First-principles data

compound; space group; case; functional; remark; result
triclinic Al3GaGe4O14; P1; -; DFT (r2SCAN); doubtful; hole mass (harmonic mean over directions) 4.901 m_e
Sc2CuAl; P4/mmm; -; DFT (r2SCAN); -; formation energy -0.40 eV/atom
Au5Ag6Ga; Immm; (001) surface, 6.0 Å film; DFT (r2SCAN); doubtful; density of states within about 0.2 eV of the Fermi level 0.373 states/eV per atom
(100) orthorhombic InGaNSb surface; Pmn2_1; 11.5 Å film; DFT (r2SCAN); -; ionization potential 4.76 eV
YTlGeBr6; P312; (11-20) surface, 7.2 Å film; DFT-PBEsol; -; electron affinity 3.35 eV
orthorhombic CsRbKCdF5; Imm2; -; DFT (LDA); -; calculated band gap 4.04 eV
Ru2CoCu; P-6m2; (11-20) surface, 7.8 Å film; DFT (r2SCAN); -; magnetic moment 0.78 μB/atom
SnGeSi5C3; Cm; -; DFT (r2SCAN); -; calculated band gap 0.00 eV
tetragonal PdAu12Ag3; P4/mmm; neutral H interstitial defect (H_i), 32-atom cell; DFT (r2SCAN); -; density of states within about 0.4 eV of the Fermi level 0.290 states/eV per atom
Sc2Zn2O5; P-3m1; -; hybrid DFT (HSE06); -; formation energy -2.58 eV/atom
orthorhombic Si4CGe3; Pmm2; neutral antisite Si on the Ge sublattice (Si_Ge) (site 2 of 2), 32-atom cell, from the pure elements; r²SCAN+rVV10; -; formation energy -0.01 eV
(110) ThSi2-type yttrium disilicide surface; -; 11.1 Å film; DFT-PBEsol; -; density of states within about 0.2 eV of the Fermi level 0.479 states/eV per atom
monoclinic MnFe4CoNi2; P2/m; -; HSEsol; -; "density of states within about 0.4 eV of the Fermi level 0.449 states/eV per atom; spin polarisation near the Fermi level -53.63 %; largest spin moment on one atom 3.556 μB"
rhombohedral Ca3La5Se8; R-3m; neutral Se vacancy (V_Se) (next to 3 Ca and 3 La), 32-atom cell, from the pure elements; vdW-DF-cx; doubtful: it includes the strain energy of another functional's geometry; formation energy 5.02 eV
cubic Ta3Fe; Pm-3n; Ti incorporated on the Ta sublattice (Ti_Ta), 1 in 24; GAM; -; density of states within about 0.4 eV of the Fermi level 0.834 states/eV per atom
tetragonal Sc4ZrTaCo6; I4/mmm; -; DFT (r2SCAN); -; "density 7.163 g/cm³; mean distance to the nearest neighbour 2.683 Å; lattice constant a 4.439 Å; lattice constant c 18.96 Å; mean distance from Zr to its 8 nearest neighbours 2.655 Å; mean distance from Ta to its 8 nearest neighbours 2.655 Å"
(110) tetragonal Sr4CaTe5 surface; I4/mmm; 13.1 Å film; N12; -; electron affinity 2.43 eV
Ba2UMnO6; Fm-3m; neutral Mn vacancy, 40-atom cell, from the pure elements; TM; doubtful: it includes the strain energy of another functional's geometry; formation energy 1.51 eV
monoclinic Cd3SbClI2; Pm; Se incorporated on the I sublattice (Se_I) (2-fold site), 1 in 8; PET-OMAD-S (machine-learned potential); doubtful: it relaxed to a cell whose proportions differ from the given one's by over 8%; substitution energy 1.13 eV
(100) monoclinic Ti2Te3 surface; C2/m; 18.0 Å film; DFT-PBEsol; -; surface energy 0.23 J/m2
orthorhombic Pb5STeSe3; Imm2; -; BLYP; -; formation energy -0.63 eV/atom
tetragonal Ni4Cu4Zn; I4/mmm; -; hybrid DFT (HSE06); -; calculated band gap 0.00 eV
monoclinic Hf3Cu6Ga5; C2/m; neutral Cu vacancy (V_Cu) (6-fold site), 28-atom cell, from the pure elements; DFT (r2SCAN); -; formation energy 0.91 eV
triclinic Sr4Pt4InGaSn6; P1; -; DFT-PBEsol; -; volume 23.8 Å³/atom
(110) half-Heusler DyPtSb surface; -; 4.6 Å film; PBEsol+SOC; -; magnetic moment 1.55 μB/atom
tetragonal MgMnCu2S4; I-42m; -; DFT (r2SCAN); -; volume 19.3 Å³/atom
monoclinic Pb6CdSnS8; P2/m; neutral antisite Sn on the S sublattice (Sn_S) (next to 1 Cd and 5 Pb), 32-atom cell; SCAN+rVV10; -; calculated gap between filled and empty levels 0.000 eV
monoclinic In5AlAs6; Pm; Si incorporated on the In sublattice (Si_In) (site 5 of 5), 1 in 10; hybrid DFT (HSE06); -; "calculated widest gap near the Fermi level 0.426 eV; calculated gap between filled and empty levels 0.000 eV"
MoVSe3Te; P3m1; -; rMS-RPBEl; -; "density of states within about 0.4 eV of the Fermi level 0.308 states/eV per atom; spin polarisation near the Fermi level -9.69 %; largest spin moment on one atom 1.115 μB"
monoclinic CaV2O5; P2_1/m; Br incorporated on the O sublattice (Br_O) (next to 3 V), 1 in 20; DFT (r2SCAN); -; "net spin moment of the cell 1 μB; largest spin moment on one atom 1.142 μB"
tavorite-type VPO4F; -; Ti incorporated on the vanadium sublattice (Ti_V), 1 in 4; Hartree-Fock; -; "net spin moment of the cell 3 μB; largest spin moment on one atom 1.005 μB"
Na2CrF4; P21/c; (010) surface, 18.7 Å film; hybrid DFT (HSE06); -; magnetic moment 0.57 μB/atom